According to rev-vdW-DF2, the band of the umbrella of CH3 bonded to C (one mode per cell) at the reacting site before the step O-Hf(NEtMe)(OH)2* + H2O → O-Hf(OH)3* + HNEtMe (earlier: Hf(NEtMe)4 binds at O-H and loses NEtMe as HNEtMe, then H2O replaces the grafted group's NEtMe with OH, releasing HNEtMe (twice)) on Q³ α-cristobalite SiO2(101) surface (4.9 SiOH nm⁻²) (1.6 nm² supercell) (remark: not checked against measurements) has an out-of-plane IR intensity per cell of 0.0 km/mol.